Formula	Space group	System	Functional	Result
YVO4	I41/amd	temperature: 300, mass of: Y, mass: 45.0	Boltzmann equation in PET-MAD, on a structure that the potential relaxed and DFT didn't, with Y's mass set to 45	mean lattice thermal conductivity at 300 K by the Boltzmann equation in a learned potential, with one element's mass changed 11.23 W/(m K); lattice thermal conductivity in its best direction at 300 K by the Boltzmann equation in a learned potential, with one element's mass changed 15.62 W/(m K); lattice thermal conductivity in its worst direction at 300 K by the Boltzmann equation in a learned potential, with one element's mass changed 9.03 W/(m K); ratio of the best direction's lattice thermal conductivity to the worst's at 300 K by the Boltzmann equation in a learned potential, with one element's mass changed 1.73; mean lattice thermal conductivity with one isotope of each element at 300 K by the Boltzmann equation in a learned potential, with one element's mass changed 11.25 W/(m K); mean width of the phonons, as a share of their frequency, at 300 K by the Boltzmann equation in a learned potential, with one element's mass changed 1.58 %
Zr4NbC5	C2/m	-	r2SCAN	shear modulus 187 GPa; Young's modulus 448 GPa